DFT results

TiVO4 (space group Pmc21) by r²SCAN => energy of formation -2.95 eV per atom